DFT results

Compound & Case & Functional & Remark & Energy change on dissociation at 0 K [eV] \\
\hline
gas-phase dissociation InMe(NEtMe)⁺ → In(NEtMe)⁺ + CH3 & - & ωB97M-V//ωB97X-D3(BJ) & not checked against measurements & 1.74 \\
reaction FeCl(CO)4⁺(g) → FeCl(CO)3⁺(g) + CO(g) & - & ωB97M-V//ωB97X-D3(BJ) & not checked against measurements; far from the other functionals; a ground state's spin is unsure & 0.34 \\
the gas-phase dissociation Ru(CO)4(NCMe)⁺ → Ru(CO)3(NCMe)⁺ + CO & NCMe: acetonitrile & ωB97M-V//ωB97X-D3(BJ) & not checked against measurements; far from the other functionals & 0.90 \\
gas-phase dissociation TaCl2(NMe2)⁻ → TaCl2⁻ + NMe2 & - & ωB97M-V//ωB97X-D3(BJ) & not checked against measurements; a ground state's spin is unsure & 3.23 \\